Simulation summary

Q: What does MACE-MPA-0 (machine-learned potential) give for the (11-20) surface of LaNi2In [R-3m] (4.4 Å film)?
A: The surface energy is 1.01 J/m2.

Q: What does GGA-PBEsol give for a (10-10)-oriented Al1 Ir1 Th1 surface [P-62m, no. 189] (12.3 Å film)?
A: The surface energy is 1.71 J/m2.

Q: What does r²SCAN+rVV10 give for a (1 0 1)-oriented As1 Hf4 Ir1 surface [P4/mcc, no. 124] (8.4 Å film)?
A: The surface energy is 2.13 J/m2.

Task: estimate the LDA result for the (001) surface of SnO2 [Fd-3m] (9.0 Å film).
Answer: surface energy 1.09 J/m2

Task: estimate the GGA-PBEsol result for a (1 1 0)-oriented Ge1 Mn1 Rh1 Ti1 surface [F-43m, no. 216] (6.3 Å film).
Answer: surface energy 2.14 J/m2

Q: What does HSE give for a (10-10)-oriented As1 Co1 Ni1 surface [P-62m, no. 189] (15.6 Å film) (remark: doubtful: it includes the strain energy of another functional's geometry)?
A: The surface energy is 1.78 J/m2.

Q: What does r²SCAN+D3(BJ)-ATM give for the (11-20) surface of Li2Nb2Se3S [P3m1] (6.9 Å film)?
A: The surface energy is 1.49 J/m2.

Q: What does GGA-PBEsol give for the (110) surface of Sc2ZnAl [P4/mmm] (9.3 Å film)?
A: The surface energy is 1.49 J/m2.